Computed values

rev-vdW-DF2 on r²SCAN+rVV10 geometries predicts that the reaction Ta-O + HF → Ta-F + H-O of one molecule with one Ta-O bond in Ta₂O₅ in the amorphous state (one scissile bond of 2.01 Å selected for a low-lying transition state, with 5 O around the target Ta and 3 Ta around the leaving O, whose other bonds are at 100° and 141° to it) (remark: the same calculation in r2SCAN+rVV10 missed its lab check on reaction energies; a learned potential made the glass; the search is unsure in glasses with a metal; the attacked bond doesn't fully break) has a reaction energy (from the free gas and the empty glass, negative if favourable) of -0.47 eV.